Compound  Symmetry  Case  Theory  Result
CuSnSbS₄  No. 74  (110) surface, terminated by SnSbS₄ over Cu and, on the other side, terminated by Cu over SnSbS₄  DFT-r2SCAN  mean surface energy 0.30 J/m²; mean tensile surface stress averaged over directions 0.0 N/m
Y₂Co₇  No. 166  (101̄1) surface, terminated by Co over Y and, on the other side, terminated by Y over Co  DFT-r2SCAN  mean surface energy 1.71 J/m²; mean tensile surface stress averaged over directions 2.3 N/m
TiNiCuIn  No. 216  (111) surface, terminated by a half-occupied layer of Cu over In and, on the other side, terminated by a half-occupied layer of Cu over Ti  DFT-r2SCAN  mean surface energy 1.87 J/m²; mean tensile surface stress averaged over directions 2.4 N/m
SrLaO  No. 12  (100) surface, terminated by Sr over Sr and Sr and, on the other side, terminated by 2 La over 4 O  r2SCAN+rVV10  mean surface energy 0.47 J/m²; mean tensile surface stress averaged over directions 0.3 N/m
YSc₃(BO₃)₄  No. 155  (112̄3) surface, terminated by O over a half-occupied layer of B, Y, O (out of 3 O), O, O, a half-occupied layer of Sc, B, O, 2 O, a half-occupied layer of O and Sc and, on the other side, terminated by a half-occupied layer of O over a half-occupied layer of Sc, B, 2 O, 2 O (out of 3 O), a half-occupied layer of B, Sc, 2 O, 2 O and B  DFT-r2SCAN  mean surface energy 1.07 J/m²; filled surface states above valence top 0.74 eV; empty surface states below conduction bottom 0.35 eV; mean tensile surface stress averaged over directions 0.9 N/m
sillenite bismuth silicon oxide  -  (100) surface, terminated by 2 O over 4 Bi and, on the other side, terminated by 2 O over Bi₂O₂  DFT-r2SCAN  mean surface energy 0.59 J/m²; filled surface states above valence top 0.31 eV; mean tensile surface stress averaged over directions -0.3 N/m
PrNi₅  No. 191  (0001) surface, terminated by PrNi₂ over 3 Ni and, on the other side, terminated by 3 Ni over PrNi₂  DFT-r2SCAN  mean surface energy 2.07 J/m²; mean tensile surface stress averaged over directions 1.6 N/m
wilkmanite (trinickel tetraselenide)  No. 12  (201̄) surface, terminated by Se over Ni and, on the other side, terminated by Ni over Se  DFT-r2SCAN  mean surface energy 0.54 J/m²; mean tensile surface stress averaged over directions 2.1 N/m
Ba₄AuGa  No. 123  (001) surface, terminated by Ba over Au and, on the other side, terminated by Ba over Ga  r2SCAN+rVV10  mean surface energy 0.35 J/m²; cleavage energy 43.4 meV/Å²; mean tensile surface stress averaged over directions 0.1 N/m
MgFeCrO₄  No. 74  (110) surface, terminated by a half-occupied layer of Mg over 2 O  r2SCAN+U  mean surface energy 1.39 J/m²; filled surface states above valence top 0.19 eV; mean tensile surface stress averaged over directions 1.7 N/m
Ba₄Al₃Ge₅  No. 187  (101̄0) surface, terminated by Al (out of AlGe₃) over Ge (out of Al₂Ge₂), a half-occupied layer of Ba and AlGe₃ and, on the other side, terminated by a half-occupied layer of Ba over Al₂Ge (out of Al₂Ge₂), 3 Ge (out of AlGe₃) and 4 Ba  DFT-r2SCAN  mean surface energy 0.80 J/m²; mean tensile surface stress averaged over directions 0.9 N/m
C15 CaPt2  Fd-3m  (100) surface, ending in Ca over 2 Pt and, on the other side, ending in 2 Pt over Ca  DFT-r2SCAN  mean surface energy 1.48 J/m²; mean tensile surface stress averaged over directions 1.8 N/m
ScMgGa₂  No. 123  (001) surface, terminated by ScMg over 2 Ga and, on the other side, terminated by 2 Ga over ScMg  DFT-r2SCAN  mean surface energy 1.66 J/m²; mean tensile surface stress averaged over directions 0.0 N/m
Fe₄AlSi₃  No. 123  (001) surface, terminated by 2 Fe over 2 Si and, on the other side, terminated by AlSi over 2 Fe  DFT-r2SCAN  mean surface energy 3.46 J/m²; mean tensile surface stress averaged over directions 3.3 N/m
Sc4O5  I4/m  (110) surface, ending in O over Sc and O and, on the other side, ending in Sc over O and Sc  DFT-r2SCAN  mean surface energy 1.43 J/m²; mean tensile surface stress averaged over directions 1.2 N/m
HoCd  No. 221  (100) surface, terminated by Ho over Cd and, on the other side, terminated by Cd over Ho  DFT-r2SCAN  mean surface energy 1.28 J/m²; mean tensile surface stress averaged over directions 1.2 N/m